When a (100) slab of alpha-vanadium pentoxide (film 5.3 angstroms in thickness) is calculated with PET-OMat-S (machine-learned potential), the surface energy σ is 0.26 J/m^2. We ran r²SCAN+SOC on a (110) slab of MgTiIrAl (F$\bar{4}$3m, cubic) (film 17.5 angstroms in thickness) and found that its surface energy σ is 1.92 J/m^2. When a (10$\bar{1}$0) slab of Fe$_2$Mo (P6$_3$/mmc, hexagonal) (film 4.0 angstroms in thickness) is calculated with SevenNet-0 (machine-learned potential), the surface energy σ is 2.48 J/m^2. We ran PBEsol on a (110) slab of ScCuSnS$_3$ (Cmc2$_1$, orthorhombic) (film 10.8 angstroms in thickness) and found that its surface energy σ is 0.51 J/m^2. We ran r²SCAN+SOC on the (101) surface of Ti4TaRu5 (P4/mmm) (12.0 Å film) (remark: doubtful: it includes the strain energy of another functional's geometry) and found that its surface energy σ is 3.03 J/m^2. We ran r2SCAN on a (110) slab of In$_2$Ti$_2$O$_7$ (C2/m, monoclinic) (film 10.4 angstroms in thickness) and found that its surface energy σ is 1.09 J/m^2. When the (100) surface of Nb5V (C2/m) (9.7 Å film) is calculated with r²SCAN+SOC (remark: doubtful: it includes the strain energy of another functional's geometry), the surface energy σ is 2.28 J/m^2. When a (101) slab of CaNi$_2$Cu$_4$ (I4/mmm, tetragonal) (film 3.8 angstroms in thickness) is calculated with HSE06 (remark: doubtful: it includes the strain energy of another functional's geometry), the surface energy σ is 1.47 J/m^2. We ran HSE06 on a (110) slab of Fe$_2$Pd$_8$Au (C2/m, monoclinic) (film 11.2 angstroms in thickness) (remark: doubtful: it includes the strain energy of another functional's geometry) and found that its surface energy σ is 1.55 J/m^2. When a (001) slab of MnFe$_3$Ni$_2$ (C2/m, monoclinic) (film 10.4 angstroms in thickness) is calculated with MEAM (force field), the surface energy σ is 2.07 J/m^2. We ran PBEsol on a (100) slab of In$_5$P$_3$As$_2$ (C2, monoclinic) (film 9.4 angstroms in thickness) and found that its surface energy σ is 0.83 J/m^2. We ran vdW-DF-C09 on a (100) slab of LuB$_2$C (Pbam, orthorhombic) (film 13.3 angstroms in thickness) (remark: doubtful: it includes the strain energy of another functional's geometry) and found that its surface energy σ is 3.27 J/m^2. We ran MACE-MPA-0 (machine-learned potential) on the (100) surface of SrIr2SnSb (P4/nmm) (8.8 Å film) and found that its surface energy σ is 0.80 J/m^2. We ran BLYP on a (100) slab of Ir$_2$PdSi$_2$ (P4/mbm, tetragonal) (film 7.0 angstroms in thickness) (remark: doubtful: it includes the strain energy of another functional's geometry) and found that its surface energy σ is 1.51 J/m^2. When a (100) slab of AgAl$_3$ (Pmmn, orthorhombic) (film 4.4 angstroms in thickness) is calculated with PBEsol, the surface energy σ is 1.13 J/m^2. When a (10$\bar{1}$1) slab of CoPt$_4$ (R$\bar{3}$m, rhombohedral) (film 9.4 angstroms in thickness) is calculated with MEAM (force field), the surface energy σ is 2.18 J/m^2. When the (100) surface of BaMgAg2In (I-4m2) (4.5 Å film) is calculated with r2SCAN, the surface energy σ is 0.70 J/m^2. When a (100) slab of ErTiGe (P4/nmm, tetragonal) (film 4.0 angstroms in thickness) is calculated with MACE-MPA-0 (machine-learned potential), the surface energy σ is 1.38 J/m^2. When a (100) slab of Zr$_2$AuAg (I4/mmm, tetragonal) (film 8.5 angstroms in thickness) is calculated with HISS (remark: doubtful: it includes the strain energy of another functional's geometry), the surface energy σ is 1.51 J/m^2. We ran HSE06 on a (100) slab of manganese aluminum (Pmma, orthorhombic) (film 14.9 angstroms in thickness) (remark: doubtful: it includes the strain energy of another functional's geometry) and found that its surface energy σ is 1.24 J/m^2. When the (010) surface of Y2IrNi (P21/m) (6.1 Å film) is calculated with vdW-DF (remark: doubtful: it includes the strain energy of another functional's geometry), the surface energy σ is 1.57 J/m^2. When the (11-20) surface of InTeS2 (R-3m) (7.5 Å film) is calculated with r2SCAN, the surface energy σ is 0.36 J/m^2. We ran r2SCAN on a (100) slab of sodium nickel oxide (Pmmn, orthorhombic) (film 7.0 angstroms in thickness) and found that its surface energy σ is 1.91 J/m^2. When the (100) surface of Sr2Sc2Bi2S (I4/mmm) (7.3 Å film) is calculated with r2SCAN, the surface energy σ is 0.65 J/m^2.